Computed values

Crystal  Symmetry  Case  observed  Theory  Remark  Result
WVSi4  C2/m, monoclinic  uniaxial strain ε = +1% along [010]  -  PBEsol  -  average volume per atom 13 Å³ per atom
MgI2  -  two-dimensional crystal  -  MS2  -  lowest Γ-point phonon frequency excluding acoustic modes (imaginary reported as negative) 62.72 cm^-1
CrNb2HfC4  R3m, rhombohedral  -  -  PBEsol  -  net magnetic moment μ 0.2 μB per atom
La-123 (Cu3Ba2LaO7)  -  -  -  PBEsol  -  formation energy from the elements -1.8 eV atom⁻¹
InHfMgC  P-6m2, hexagonal  -  -  PBEsol  -  average volume per atom 18 Å³ per atom
BN  -  two-dimensional crystal, +1.2% uniaxial strain along the shortest lattice vector  -  r2SCAN  -  electron affinity χ 0.8 eV
HgCdSSe  P3m1, trigonal  -  -  PBEsol  without LO-TO splitting  highest phonon wavenumber at q = 0 (without LO–TO splitting) 250 cm^-1
ZnMgSe2  Cm, monoclinic  -  -  LDA  -  me* 0.13 m₀
InNaO  P4/mmm  -  -  LDA  -  formation energy from the elements -1.1 eV atom⁻¹
CuAu-ordered Ga2AsSb  -  under biaxial strain of +2.4% in the (001) plane  -  LDA  without LO-TO splitting  highest phonon wavenumber at q = 0 (without LO–TO splitting) 239 cm^-1
GaCuS2  P3m1, trigonal  under biaxial strain of -2% in the (10-10) plane  -  PBE  doubtful: the average over energy may be far from the value at the Fermi level itself, and can even change the other way  DOS within ~0.2 eV of EF 0.132 states/eV per atom
PtRhCo2  P3m1, trigonal  -  -  MACE-MPA-0 (machine-learned potential)  -  Voigt–Reuss–Hill shear modulus 88.77 GPa; Hill-averaged Young's modulus 235.1 GPa; C11 388.8 GPa; C12 169.8 GPa; C13 135.1 GPa; C33 353.8 GPa
ZnCs4Cl6  Im-3m, cubic  -  -  PBEsol  -  orientationally averaged effective hole mass (harmonic average) 2.646 m₀; Voigt–Reuss–Hill shear modulus 7.82 GPa; Hill-averaged Young's modulus 19.37 GPa; C11 20.27 GPa; C12 8.39 GPa
HfTi2CN2  P3m1, trigonal  under biaxial strain of -1% in the (0001) plane  -  WC  -  DOS within ~0.2 eV of EF 0.367 states/eV per atom
GePbCSn  P3m1, trigonal  under biaxial strain of +1.5% in the (0001) plane  -  PBEsol  -  average volume per atom 24 Å³ per atom
CdSnO2  Cm, monoclinic  under biaxial strain of -1% in the (010) plane  -  rev-vdW-DF2  doubtful: the gap is so narrow that the bands may be crossed or inverted  calculated band-gap energy 0.0 eV
NbAlSr2O6  P4/mmm, tetragonal  -  -  MACE-MPA-0 (machine-learned potential)  without LO-TO splitting  highest phonon wavenumber at q = 0 (without LO–TO splitting) 695 cm^-1
4H-ZnS  P63mc  -0.75% biaxial strain in the (0001) plane  unstrained ZnS (4H, P63mc): band gap = 3.85 eV  PBEsol+U  -  calculated min. direct gap 2.332 eV
TaTiO4  I-4m2, tetragonal  -  -  PBE  -  average volume per atom 13 Å³ per atom
PbCsCl2Br perovskite  P4/mmm, tetragonal  -  -  PBEsol  -  C13 6.99 GPa; C33 54.13 GPa; C44 4.00 GPa; Voigt-Reuss-Hill Poisson ratio ν_VRH 0.324; longitudinal sound velocity vl (polycrystalline) 2.894 km s⁻¹; transverse elastic wave velocity in the polycrystal 1.478 km s⁻¹
ScYAlN3  I4mm  -  -  PET-MAD-S 1.6+D3(BJ) (machine-learned potential)  -  lowest Γ-point phonon frequency excluding acoustic modes (imaginary reported as negative) -235.4 cm^-1
TiO2(B)  C2/m  +3.6% uniaxial strain along [001]  unstrained TiO2 (anatase, I41/amd): smallest direct gap = 3.5 eV  AM05  -  calculated min. direct gap 2.942 eV
Sn2CaBaO6  P4/mmm, tetragonal  -  -  r2SCAN  doubtful  orientationally averaged effective hole mass (harmonic average) 1.121 m₀
PbBaO2S  P4/mmm, tetragonal  -  -  MACE-MPA-0 (machine-learned potential)  -  Voigt–Reuss–Hill shear modulus 27.34 GPa; Hill-averaged Young's modulus 69.09 GPa; C11 94.15 GPa; C12 50.34 GPa; C13 14.67 GPa; C33 95.10 GPa